Simulation summary

r2SCAN gives InLa3O6 (Cmc21, #36) a Raman shift Δν̃ of the most intense peak of 448 1/cm, an area percentage of the strongest Raman peak of 9, an absolute Raman efficiency of the dominant peak of 65 ×10⁻⁹ per cm per sr, a sum of the scattering efficiencies of all Raman lines of 750 ×10⁻⁹ per cm per sr and an average electronic contribution to the dielectric constant of 4.21. r2SCAN predicts that β-HNaO4S has a low-frequency dielectric constant of 4.7. r2SCAN gives Ag4F7Rh (F-43m, #216) (remark: signs depend on the cell's orientation) a second-order NLO tensor element d14 of -2.57 pm/V. r2SCAN predicts that D022 VPd3 (I4/mmm) has a maximum phonon frequency of 239 1/cm, a mean vibrational frequency of 153 1/cm, a first-moment Debye temperature of 294 K, a width of the widest forbidden frequency range between phonon bands of 0 1/cm, a zero-point energy of 28.5 meV/atom and a mass-specific isochoric heat capacity at 298 K of 0.256 J g⁻¹ K⁻¹. HSE06 + spin-orbit coupling predicts that electrons as charge carriers in ordered PtSe0.25S0.75 (P-4m2, #115) has a thermopower at 600 K for a doping level of 1e+18 cm⁻³ of -643 μV/K, a thermopower at 600 K for a doping level of 1e+19 cm⁻³ of -446 μV/K, a thermopower at 600 K for a doping level of 1e+20 cm⁻³ of -254 μV/K and a thermopower at 600 K for a doping level of 1e+21 cm⁻³ of -92 μV/K. r2SCAN + spin-orbit coupling predicts that electrons as charge carriers in FeGeSe (P21/c, #14) (remark: The undoped crystal's own electrons and holes change the coefficient by 10 μV/K or more up to 10¹⁹ per cm³ at 600 K and up to 10²⁰ at 900 K, and the second set's often at heavier doping and lower temperature too. Those values hang on the gap, and on giving electrons and holes the same relaxation time. r2SCAN usually makes a gap too narrow) has a thermopower at 300 K for a doping level of 1e+18 cm⁻³ of -622 μV/K, a thermopower at 300 K for a doping level of 1e+19 cm⁻³ of -425 μV/K, a thermopower at 300 K for a doping level of 1e+20 cm⁻³ of -234 μV/K and a thermopower at 300 K for a doping level of 1e+21 cm⁻³ of -79 μV/K. r2SCAN + spin-orbit coupling predicts that electrons as charge carriers in Ag2BaSe2SiTe2 (C2, #5) (remark: The undoped crystal's own electrons and holes change the coefficient by 10 μV/K or more up to 10¹⁸ per cm³ at 600 K and up to 10¹⁹ at 900 K, and the second set's often at heavier doping and lower temperature too. Those values hang on the gap, and on giving electrons and holes the same relaxation time. r2SCAN usually makes a gap too narrow. HSE06 gives these bands a gap of 0.93 eV) has a thermopower at 900 K for a doping level of 1e+18 cm⁻³ of -116 μV/K, a thermopower at 900 K for a doping level of 1e+19 cm⁻³ of -326 μV/K, a thermopower at 900 K for a doping level of 1e+20 cm⁻³ of -170 μV/K and a thermopower at 900 K for a doping level of 1e+21 cm⁻³ of -84 μV/K. r2SCAN+rVV10 predicts that Ag3NbS2Te2 (Cmm2, #35) (evaluated at temperature T = 300 K) has a third-order anharmonic force in classically sampled thermal configurations as a percent of the harmonic force of 21, a four-phonon scattering as a percentage of all scattering of heat-carrying phonons of 25 and a percentage contribution of tunneling to thermal conductivity of 2. r2SCAN + spin-orbit coupling predicts that electrons as charge carriers in BeLiN (P21/c, #14) has a peak thermoelectric power factor per relaxation time at 300 K of 3.4 ×10¹⁰ W/(m K² s), a peak thermoelectric power factor per relaxation time at 600 K of 9.6 ×10¹⁰ W/(m K² s) and a peak thermoelectric power factor per relaxation time at 900 K of 19 ×10¹⁰ W/(m K² s). HSE06 + spin-orbit coupling gives mobile holes (h⁺) in B6Ba6O18SrZr (R-3, #148) (remark: The holes are so heavy that they may hop rather than move in bands, which the calculation assumes) a thermopower at 900 K for a doping level of 1e+18 cm⁻³ of 824 μV/K, a thermopower at 900 K for a doping level of 1e+19 cm⁻³ of 626 μV/K, a thermopower at 900 K for a doping level of 1e+20 cm⁻³ of 428 μV/K and a thermopower at 900 K for a doping level of 1e+21 cm⁻³ of 229 μV/K. r2SCAN gives B4CoSc (Pbam, #55) a √⟨u²⟩ per Cartesian component for Sc at 298 K of 0.058 Å, a √⟨u²⟩ per Cartesian component for Co at 298 K of 0.052 Å and a √⟨u²⟩ per Cartesian component for B at 298 K of 0.061 Å. r2SCAN predicts that Cu3MgScSe4 (P-43m, #215) (evaluated at temperature T = 300 K) has a phonon frequency below which 50% of the heat is carried for a grain size of 100 nm of 43 1/cm and a phonon frequency below which 90% of the heat is carried for a grain size of 100 nm of 142 1/cm. r2SCAN predicts that AlB3O7Sr (Cmme, #67) has an ωLO,max of 1383 1/cm. r2SCAN gives Sc2MgIr4Ga (P4/mmm) a ρ(300 K) of 6.1 μΩ-cm. r2SCAN+rVV10 predicts that CaSe3Zr (P63/mmc, #194) (remark: has imaginary modes; may be too low, without LO-TO splitting) has a maximum phonon frequency of 312 1/cm. PBEsol + spin-orbit coupling gives Sr3Ir4Ga4 (I-43m) a ρ(300 K) of 120.0 μΩ-cm.